ordered Cd₀.₂₅Zn₀.₇₅Te in P4̄3m was studied in r2SCAN, where its hole Fröhlich mass equals 0.54 mₑ and its electron Fröhlich mass equals 0.11 mₑ. P-type transport in La₂CaS₂F₄ in I4/mmm was studied in r2SCAN with spin–orbit coupling, where its Seebeck coefficient at 900 K and a carrier concentration of 1e+18 cm⁻³ equals 772 μV K⁻¹, its Seebeck coefficient at 900 K and a carrier concentration of 1e+19 cm⁻³ equals 574 μV K⁻¹, its Seebeck coefficient at 900 K and a carrier concentration of 1e+20 cm⁻³ equals 380 μV K⁻¹ and its Seebeck coefficient at 900 K and a carrier concentration of 1e+21 cm⁻³ equals 208 μV K⁻¹. Within r2SCAN with spin–orbit coupling, electron carriers in AgYSrSeS₂ in Cmcm is found to have a Seebeck coefficient at 900 K and a carrier concentration of 1e+18 cm⁻³ of -644 μV K⁻¹, a Seebeck coefficient at 900 K and a carrier concentration of 1e+19 cm⁻³ of -446 μV K⁻¹, a Seebeck coefficient at 900 K and a carrier concentration of 1e+20 cm⁻³ of -253 μV K⁻¹ and a Seebeck coefficient at 900 K and a carrier concentration of 1e+21 cm⁻³ of -96 μV K⁻¹. Within r2SCAN, ordered Ga₀.₅Al₀.₅BO₃ in R3̄ is found to have an ε_s of 9.0. Within HSE06 with spin–orbit coupling, ordered Cd₀.₇₅Zn₀.₂₅O in P4̄3m is found to have an intrinsic S at 900 K of -506 μV K⁻¹. Within r2SCAN+U, FeZnP₂O₇ in P1̄ (T = 600 K) is found to have a frequency below which phonons contribute 50% of κ_L in 100 nm grains of 84 cm⁻¹ and a frequency below which phonons contribute 90% of κ_L in 100 nm grains of 478 cm⁻¹. SnBeSb₂ in I4̄2d was studied in r2SCAN+rVV10 (remark: without LO-TO splitting), where its top zone-centre optical mode equals 492 cm⁻¹. P-type transport in ordered MgHf₀.₅Ti₀.₅N₂ in P2/m was studied in r2SCAN with spin–orbit coupling (remark: The undoped crystal's own electrons and holes change the coefficient by 10 μV/K or more up to 10¹⁸ per cm³ at 900 K, and the second set's often at heavier doping and lower temperature too. Those values hang on the gap, and on giving electrons and holes the same relaxation time. r2SCAN usually makes a gap too narrow. HSE06 gives these bands a gap of 1.54 eV), where its Seebeck coefficient at 600 K and a carrier concentration of 1e+18 cm⁻³ equals 624 μV K⁻¹, its Seebeck coefficient at 600 K and a carrier concentration of 1e+19 cm⁻³ equals 429 μV K⁻¹, its Seebeck coefficient at 600 K and a carrier concentration of 1e+20 cm⁻³ equals 250 μV K⁻¹ and its Seebeck coefficient at 600 K and a carrier concentration of 1e+21 cm⁻³ equals 122 μV K⁻¹. P-type transport in spinel Sc₂MgSe₄ in Fd3̄m was studied in r2SCAN with spin–orbit coupling, where its Seebeck coefficient at 900 K and a carrier concentration of 1e+18 cm⁻³ equals 664 μV K⁻¹, its Seebeck coefficient at 900 K and a carrier concentration of 1e+19 cm⁻³ equals 467 μV K⁻¹, its Seebeck coefficient at 900 K and a carrier concentration of 1e+20 cm⁻³ equals 273 μV K⁻¹ and its Seebeck coefficient at 900 K and a carrier concentration of 1e+21 cm⁻³ equals 111 μV K⁻¹. Within r2SCAN, ThNF in R3̄m is found to have a heat of formation of -3.13 eV per atom. Within HSE06, Te 3d5/2 core-level photoemission in ordered Hg₀.₅Cd₀.₅Te in P4̄m2 is found to have a binding energy relative to the valence band maximum of 569.00 eV. MgCd2O3 in P-3m1 was studied in r2SCAN, where its F_vib(50 K) equals 51 meV per atom, its F_vib(100 K) equals 49 meV per atom, its F_vib(200 K) equals 37 meV per atom, its F_vib(298 K) equals 17 meV per atom, its F_vib(600 K) equals -83 meV per atom and its F_vib(1000 K) equals -274 meV per atom. Within r2SCAN, alpha-Zn₃BO₇P (remark: signs depend on the cell's orientation) is found to have a linear EO (Pockels) coefficient r21 of 0.32 pm/V, a linear EO (Pockels) coefficient r42 of 0.25 pm/V, a linear EO (Pockels) coefficient r13 of -0.08 pm/V and a linear EO (Pockels) coefficient r51 of 0.04 pm/V. Within r2SCAN+U and HSE06, MoSc₂MgO₆ in P1 (remark: signs depend on the cell's orientation) is found to have a piezoelectric coefficient d11 of -0.3 pC/N, a piezoelectric coefficient d12 of 1.3 pC/N, a piezoelectric coefficient d13 of -0.4 pC/N, a piezoelectric coefficient d14 of 2.6 pC/N, a piezoelectric coefficient d15 of 0.1 pC/N and a piezoelectric coefficient d16 of 0.1 pC/N. Within r2SCAN, MgGaAlO4 in P4122 is found to have a one-dimensional rms displacement of Mg atoms at 298 K of 0.064 Å, a one-dimensional rms displacement of Ga atoms at 298 K of 0.057 Å, a one-dimensional rms displacement of Al atoms at 298 K of 0.056 Å and a one-dimensional rms displacement of O atoms at 298 K of 0.063 Å. Within HSE06 with spin–orbit coupling, p-type transport in WY₂Ba₃O₉ in P3̄m1 is found to have a Seebeck coefficient at 300 K and a carrier concentration of 1e+18 cm⁻³ of 611 μV K⁻¹, a Seebeck coefficient at 300 K and a carrier concentration of 1e+19 cm⁻³ of 415 μV K⁻¹, a Seebeck coefficient at 300 K and a carrier concentration of 1e+20 cm⁻³ of 237 μV K⁻¹ and a Seebeck coefficient at 300 K and a carrier concentration of 1e+21 cm⁻³ of 130 μV K⁻¹. Cu3Au-type PtNi₃ was studied in r2SCAN, where its Raman efficiency (strongest line) equals 0 ×10⁻⁹ per cm per sr and its sum of the scattering efficiencies of all Raman lines equals 0 ×10⁻⁹ per cm per sr. beta-TeO2 in Pbca (at 300 K) was studied in r2SCAN+rVV10, where its κ_lat (a axis) equals 3.8 W/(m K), its lattice thermal conductivity along the b axis equals 6.8 W/(m K) and its c-axis phonon thermal conductivity k_ph equals 1.4 W/(m K). When TeO2 (paratellurite, P41212) is measured, the thermal conductivity is 3 W/(m K) (in the basal plane) and the thermal conductivity is 3 W/(m K) (single crystal). PS3F in Pc was studied in r2SCAN+rVV10 and r2SCAN, where its Fröhlich α (electrons) equals 1.16, its polaron binding energy for electrons equals 51 meV, its effective mass of the electron polaron equals 2.1 mₑ, its α_h equals 1.04, its stabilisation energy of the hole polaron equals 45 meV and its effective mass of the hole polaron equals 1.8 mₑ. FeS₂O₆ in P1̄ (T = 300 K) was studied in r2SCAN+U, where its frequency below which phonons contribute 50% of κ_L equals 45 cm⁻¹ and its frequency below which phonons contribute 90% of κ_L equals 126 cm⁻¹. Within r2SCAN+rVV10 and r2SCAN, Mg5TeSe4 in I-4m2 is found to have a Fröhlich α (electrons) of 0.684, a polaron binding energy for electrons of 28 meV, an effective mass of the electron polaron of 0.25 mₑ and an average longitudinal optical (LO) phonon energy of 41 meV. W 4f7/2 core-level photoemission in W₂Sr₃O₉ in C2/c was studied in HSE06, where its binding energy relative to the valence band maximum equals 32.45 eV. chalcopyrite InLiTe₂ was studied in r2SCAN+rVV10 and r2SCAN, where its frequency of the most intense Raman mode equals 115 cm⁻¹, its area % of the strongest Raman peak equals 47, its Raman efficiency (strongest line) equals 3500 ×10⁻⁹ per cm per sr, its sum of the scattering efficiencies of all Raman lines equals 7500 ×10⁻⁹ per cm per sr and its average high-frequency dielectric constant ε_∞ equals 6.43. Within r2SCAN, VAg₂LiO₄ in I4̄ is found to have an averaged Li self-IFC of 76 N/m, an averaged Ag self-IFC of 47 N/m, an averaged V self-IFC of 721 N/m and an averaged O self-IFC of 214 N/m. Ge₇F₁₆ in Cc was studied in r2SCAN and r2SCAN+rVV10, where its frequency of the highest polar LO mode equals 640 cm⁻¹. Within r2SCAN+U, BaNi₂P₂O₈ in R3̄ is found to have a Ba-projected mean phonon frequency of 86 cm⁻¹, a Ni-projected mean phonon frequency of 228 cm⁻¹, a P-projected mean phonon frequency of 639 cm⁻¹ and an O-projected mean phonon frequency of 513 cm⁻¹. Al₂MgS₄ in Fd3̄m (T = 600 K) was studied in r2SCAN, where its frequency below which phonons contribute 50% of κ_L equals 77 cm⁻¹ and its frequency below which phonons contribute 90% of κ_L equals 241 cm⁻¹. Holes in AgMg2F5 in Cmcm was studied in HSE06 with spin–orbit coupling, where its Seebeck coefficient at 600 K and a carrier concentration of 1e+18 cm⁻³ equals 799 μV K⁻¹, its Seebeck coefficient at 600 K and a carrier concentration of 1e+19 cm⁻³ equals 600 μV K⁻¹, its Seebeck coefficient at 600 K and a carrier concentration of 1e+20 cm⁻³ equals 402 μV K⁻¹ and its Seebeck coefficient at 600 K and a carrier concentration of 1e+21 cm⁻³ equals 203 μV K⁻¹. CsLiSeO4 in P31c was studied in r2SCAN, where its one-dimensional rms displacement of Cs atoms at 298 K equals 0.142 Å, its one-dimensional rms displacement of Li atoms at 298 K equals 0.136 Å, its one-dimensional rms displacement of Se atoms at 298 K equals 0.108 Å and its one-dimensional rms displacement of O atoms at 298 K equals 0.161 Å. Within HSE06 with spin–orbit coupling, electron carriers in LiB₂N₂H₁₁ in P2₁/c is found to have a largest ratio of power factor to scattering time at 300 K of 14 ×10¹⁰ W/(m K² s), a largest ratio of power factor to scattering time at 600 K of 28 ×10¹⁰ W/(m K² s) and a largest ratio of power factor to scattering time at 900 K of 38 ×10¹⁰ W/(m K² s). Within r2SCAN, NbTiBiO₆ in P1 (T = 300 K) is found to have a frequency below which phonons contribute 50% of κ_L of 42 cm⁻¹ and a frequency below which phonons contribute 90% of κ_L of 252 cm⁻¹. AgPd₃Sr₂ in R3̄m was studied in r2SCAN, where its Drude plasma energy equals 4.0 eV, its Fermi-surface rms of the electron group velocity equals 0.58 ×10⁶ m/s, its N_↑(E_F) + N_↓(E_F) equals 0.37 per eV per atom, its total e–ph coupling constant equals 0.16, its transport e-ph coupling strength (λ_tr) equals 0.17 and its phonon energy at which the cumulative transport electron-phonon coupling reaches half its total equals 10 meV.